Pt5Ni3Ge2Si6 (space group Pm, No. 6) was studied in PBE, where its lattice parameter along the a axis equals 5.543 Å, its lattice constant b equals 3.537 Å, its c equals 11.88 Å, its ρ equals 10.44 g/cm³, its mean nearest-neighbour distance equals 2.387 Å and its lattice parameter β (conventional cell) equals 90.14 deg.